m-zirconium(IV) oxide, Nb_Zr–O_i by HSE06 -> double acceptor level (2-/-) above E_v 4.20 eV, double acceptor level (2-/-) below E_c 1.00 eV
tetragonal CdP2 (cadmium diphosphide) (No. 98), Ge_P by HSE06 -> donor level (0/+) above E_v 0.16 eV, donor level (0/+) below E_c 1.21 eV, acceptor level (-/0) above E_v 0.35 eV, acceptor level (-/0) below E_c 1.02 eV
rutile ZnF2 (P42/mnm), O on F's site by HSE06 (remark: further charges may be stable) -> donor level (0/+) above E_v 0.31 eV, donor level (0/+) below E_c 5.84 eV, acceptor level (-/0) above E_v 3.30 eV, acceptor level (-/0) below E_c 2.86 eV
cubic ZnTe (zinc telluride) (No. 216), Te_i by HSE06 -> donor level (0/+) above E_v 0.35 eV, donor level (0/+) below E_c 1.97 eV
rhombohedral Ag3NO3Se (No. 161), N_O by r2SCAN with HSE06 band edges -> acceptor level (-/0) above E_v 1.15 eV, acceptor level (-/0) below E_c 0.71 eV
α-trisilicon tetranitride, Ca_Si, Wyckoff position 6c at (0.08, 0.51, 0) by r2SCAN with HSE06 band edges -> double acceptor level (2-/-) above E_v 3.13 eV, double acceptor level (2-/-) below E_c 3.00 eV
orthorhombic Sr2GeO4 (strontium orthogermanate) (No. 70), V_Sr by HSE06 -> acceptor level (-/0) above E_v 1.28 eV, acceptor level (-/0) below E_c 3.96 eV, double acceptor level (2-/-) above E_v 1.60 eV, double acceptor level (2-/-) below E_c 3.63 eV
tetragonal BeCu2SiTe4 (No. 121), Cu_Be by HSE06 -> acceptor level (-/0) above E_v 0.04 eV, acceptor level (-/0) below E_c 0.78 eV
monoclinic CaGe4O9 (No. 5), H_i by r2SCAN with HSE06 band edges -> transition level (-/+) above E_v 4.20 eV, transition level (-/+) below E_c 0.97 eV
tetragonal Cd2GeP4Si (No. 82), Cr_Ge by r2SCAN with HSE06 band edges -> donor level (0/+) above E_v 0.09 eV, donor level (0/+) below E_c 2.00 eV, acceptor level (-/0) above E_v 1.18 eV, acceptor level (-/0) below E_c 0.91 eV, double acceptor level (2-/-) above E_v 1.80 eV, double acceptor level (2-/-) below E_c 0.29 eV
monoclinic Ca2B6O11 (dicalcium hexaborate) (No. 14), O_i by r2SCAN with HSE06 band edges (remark: further charges may be stable) -> acceptor level (-/0) above E_v 2.48 eV, acceptor level (-/0) below E_c 5.04 eV, double acceptor level (2-/-) above E_v 3.59 eV, double acceptor level (2-/-) below E_c 3.93 eV
rhombohedral Cu3STe3V (No. 160), N_Te by r2SCAN with HSE06 band edges -> acceptor level (-/0) above E_v 0.06 eV, acceptor level (-/0) below E_c 0.99 eV
olivine-type Mg2SiS4 (Pnma), Ni on Mg's site, site 4a at 0 0 0 by HSE06 -> donor level (0/+) above E_v 0.28 eV, donor level (0/+) below E_c 3.74 eV, acceptor level (-/0) above E_v 3.18 eV, acceptor level (-/0) below E_c 0.85 eV
cubic scandium sesquioxide (No. 206), F_O–N_O by PBE0 -> triple donor level (2+/3+) above E_v 2.01 eV, double donor level (+/2+) above E_v 2.05 eV, donor level (0/+) above E_v 2.34 eV, acceptor level (-/0) above E_v 5.96 eV, double acceptor level (2-/-) above E_v 6.03 eV
wurtzite GaSb (P63mc), Sb on Ga's site by HSE06 (remark: further charges may be stable) -> double donor level (+/2+) above E_v 0.27 eV, double donor level (+/2+) below E_c 0.47 eV, donor level (0/+) above E_v 0.49 eV, donor level (0/+) below E_c 0.25 eV
tetragonal Al2MgN4Si (No. 121), Si_Al by r2SCAN with HSE06 band edges -> donor level (0/+) above E_v 4.40 eV, donor level (0/+) below E_c 0.08 eV
M-yttrium orthotantalate, O_i by r2SCAN with HSE06 band edges -> double donor level (+/2+) above E_v 0.55 eV, double donor level (+/2+) below E_c 5.17 eV, donor level (0/+) above E_v 0.90 eV, donor level (0/+) below E_c 4.82 eV, transition level (2-/0) above E_v 2.79 eV, transition level (2-/0) below E_c 2.93 eV
PtS (P42/mmc), interstitial Li by HSE06 -> donor level (0/+) above E_v 1.63 eV, donor level (0/+) below E_c 0.02 eV
tetragonal ordered CdTe0.5Se0.5 (No. 115), V_Cd by HSE06 -> transition level (0/2+) above E_v 0.26 eV, transition level (0/2+) below E_c 1.09 eV, acceptor level (-/0) above E_v 0.77 eV, acceptor level (-/0) below E_c 0.59 eV, double acceptor level (2-/-) above E_v 0.77 eV, double acceptor level (2-/-) below E_c 0.59 eV
trigonal AgS2Sc (No. 164), P_S by r2SCAN with HSE06 band edges -> acceptor level (-/0) above E_v 0.50 eV, acceptor level (-/0) below E_c 1.44 eV
hexagonal AsBBa3O3 (No. 194), V_As by HSE06 (remark: further charges may be stable) -> double donor level (+/2+) above E_v 0.80 eV, double donor level (+/2+) below E_c 1.50 eV, donor level (0/+) above E_v 2.23 eV, donor level (0/+) below E_c 0.06 eV
C10H8CdN6S2 (Cmce), H vacancy, site 16g at 0.11 0.2 0.06 by HSE06 -> transition level (-/+) above E_v 1.71 eV, transition level (-/+) below E_c 1.45 eV
monoclinic InNbO4 (indium orthoniobate) (No. 12), Ni_Nb by HSE06 -> triple donor level (2+/3+) above E_v 0.07 eV, triple donor level (2+/3+) below E_c 4.98 eV, double donor level (+/2+) above E_v 1.07 eV, double donor level (+/2+) below E_c 3.99 eV, transition level (-/+) above E_v 1.73 eV, transition level (-/+) below E_c 3.32 eV
Bi6HfO8(PO4)2 (C2), interstitial Bi by r2SCAN with HSE06 band edges -> triple donor level (2+/3+) above E_v 2.57 eV, triple donor level (2+/3+) below E_c 1.54 eV, double donor level (+/2+) above E_v 2.83 eV, double donor level (+/2+) below E_c 1.28 eV, transition level (-/+) above E_v 3.06 eV, transition level (-/+) below E_c 1.05 eV